{"compound": "Bi2Ga2STe5", "space_group": "R3m, rhombohedral", "method": "r2SCAN+SOC", "density of states N(E) averaged over approximately E_F ± 0.2 eV [states/eV per atom]": 0.147}
{"compound": "MnOsAl", "space_group": "P4/nmm, tetragonal", "method": "PBEsol", "density of states N(E) averaged over approximately E_F ± 0.2 eV [states/eV per atom]": 0.882, "G_H [GPa]": 136.4, "Young's modulus (Voigt–Reuss–Hill average) [GPa]": 346.9, "stiffness matrix element C11 [GPa]": 422.1, "stiffness matrix element C12 [GPa]": 175.0, "stiffness matrix element C13 [GPa]": 207.3}
{"compound": "Ti4WIn3", "space_group": "P4/mmm, tetragonal", "method": "rMS-RPBEl", "density of states N(E) averaged over approximately E_F ± 0.2 eV [states/eV per atom]": 0.778}
{"compound": "W5Cr", "space_group": "P4/mmm", "method": "HISS", "density of states N(E) averaged over approximately E_F ± 0.2 eV [states/eV per atom]": 0.302, "G_H [GPa]": 175.0, "Young's modulus (Voigt–Reuss–Hill average) [GPa]": 447.4, "stiffness matrix element C11 [GPa]": 601.2, "stiffness matrix element C12 [GPa]": 202.7, "stiffness matrix element C13 [GPa]": 203.1}
{"compound": "Mg2Co3Ga", "space_group": "R-3m", "system": "-2% biaxial strain in the (0001) plane", "method": "AM05", "density of states N(E) averaged over approximately E_F ± 0.2 eV [states/eV per atom]": 0.885, "spin polarization near the Fermi level [%]": -50.68, "largest local magnetic moment (spin contribution) [μ_B]": 1.301}
{"compound": "ZrTaMo2", "space_group": "Fm-3m, cubic", "system": "in the ZrTaNb2 lattice", "method": "PBEsol", "density of states N(E) averaged over approximately E_F ± 0.2 eV [states/eV per atom]": 1.290, "⟨v_F⟩ [10⁵ m/s]": 4.773, "direction-averaged ω_p [eV]": 7.602, "bulk resistivity × MFP, directional mean [10⁻¹⁶ Ω m²]": 5.294}
{"compound": "V3WRu2", "space_group": "P4/mmm, tetragonal", "method": "r2SCAN+SOC", "density of states N(E) averaged over approximately E_F ± 0.2 eV [states/eV per atom]": 0.935}
{"compound": "Y2NiZn", "space_group": "P4/mmm, tetragonal", "system": "in the Y2AuZn lattice", "method": "WC", "density of states N(E) averaged over approximately E_F ± 0.2 eV [states/eV per atom]": 0.668, "⟨v_F⟩ [10⁵ m/s]": 4.472}
{"compound": "Nb5In", "space_group": "P4/mmm", "system": "+3.6% biaxial strain in the (001) plane", "method": "PBEsol", "density of states N(E) averaged over approximately E_F ± 0.2 eV [states/eV per atom]": 0.764, "strain energy per atom [meV per atom]": 37.18, "direction-averaged in-plane stress σ_ip (positive for tension) [GPa]": 8.870}
{"compound": "Hf2GaN", "space_group": "R3m, rhombohedral", "system": "at a pressure of 10 GPa", "method": "OFR2", "density of states N(E) averaged over approximately E_F ± 0.2 eV [states/eV per atom]": 0.326, "⟨v_F⟩ [10⁵ m/s]": 5.360}
{"compound": "Hf2Ti2C", "space_group": "P-3m1", "system": "on the lattice of Hf2Ti2O", "method": "WC", "density of states N(E) averaged over approximately E_F ± 0.2 eV [states/eV per atom]": 0.722}
{"compound": "Mo2CuNi", "space_group": "Pmm2, orthorhombic", "method": "PBEsol", "density of states N(E) averaged over approximately E_F ± 0.2 eV [states/eV per atom]": 0.821, "⟨v_F⟩ [10⁵ m/s]": 3.008, "direction-averaged ω_p [eV]": 4.790, "bulk resistivity × MFP, directional mean [10⁻¹⁶ Ω m²]": 9.497}
{"compound": "TaPd2", "space_group": "Cmcm, orthorhombic", "system": "+0.8% (001) biaxial strain", "method": "r2SCAN-L", "density of states N(E) averaged over approximately E_F ± 0.2 eV [states/eV per atom]": 0.544}
{"compound": "ordered Pt2Ge0.5Si0.5", "space_group": "P4/mmm, tetragonal", "method": "LDA", "density of states N(E) averaged over approximately E_F ± 0.2 eV [states/eV per atom]": 0.262}
{"compound": "ZrTa2Ru", "space_group": "P4mm, tetragonal", "method": "r2SCAN+SOC", "density of states N(E) averaged over approximately E_F ± 0.2 eV [states/eV per atom]": 0.672, "⟨v_F⟩ [10⁵ m/s]": 5.158}
{"compound": "Mg2Ir2Al", "space_group": "Immm, orthorhombic", "method": "r2SCAN+SOC", "density of states N(E) averaged over approximately E_F ± 0.2 eV [states/eV per atom]": 0.457}